Calculated properties

[PBEsol+D3(BJ)] (010)-oriented Cs2Se surface (Fdd2, no. 43), 14.4 Å thick film (remark: doubtful: it includes the strain energy of another functional's geometry): E_surf = 0.24 J/m^2